Crystal  Space group  System  Method  Calculated direct gap E_g,dir [eV]
MgLa2SiO6  I4/m  +2.4% biaxial strain in the (001) plane, other dimensions held  DD-r²SCANH+SOC  6.010